First-principles data

triclinic boron phosphate (#1) | r²SCAN | density: 2.81 g/cm³ | energy above competing phases: -180 meV/atom | cohesive energy: 5.97 eV/atom; vs experimental value: BPO4 (I-4): density = 2.81 g/cm³
cubic Tl3(SeO4)F (#215) | HSE06 | computed band gap: 3.68 eV
triclinic InReO4F2 (#2) | HSE06 | computed least direct gap: 4.93 eV
La2MgHfO6 (Fm-3m) | PBE | volume: 13.2 Å³/atom
orthorhombic GaCrS3 (#70) | PBE | density: 3.82 g/cm³ | energy above competing phases: 54 meV/atom | cohesive energy: 3.84 eV/atom
Rb2PdF5 (P4/mmm) | HSE06 | energy of formation: -2.23 eV/atom
cubic MgTa3C4 (#221) | PBEsol | volume: 10.9 Å³/atom
orthorhombic Sr4CoO4N (#63) | a learned potential, on a structure that the potential relaxed and DFT didn't | volume by a learned potential, on a structure that it relaxed and DFT didn't: 15.71 Å³ per atom | formation energy by a learned potential, on a structure that it relaxed and DFT didn't: -2.348 eV per atom | energy above rivals by a learned potential, on a structure that it relaxed and DFT didn't: 120 meV per atom
NiO2 (Pnnm) | r²SCAN | computed least direct gap: 0.74 eV
orthorhombic RaSrHf2O6 (#44), start: r²SCAN | GW (G0W0@r2SCAN) | computed band gap: 6.03 eV
tetragonal europium ditelluride (#140) | PBE | largest atomic moment: 6.80 μB | magnetisation: 0.00 T | size of the spin polarisation at Fermi level: 0.0 % | lead of parallel spins over the best other order: -1.6 meV per magnetic atom
FeRhAl2 (I4/mmm) | r²SCAN | net moment: 0.00 μB/atom